| Formula | System | Method | Remark | Mixing energy relative to isostructural GaSe and AlSe sheets [meV atom⁻¹] |
|---|---|---|---|---|
| GaAl₅Se₆ | freestanding sheet | PET-MAD-S 1.6 (machine-learned potential) | doubtful: the cell and its end members may not have kept one structure | -3.900 |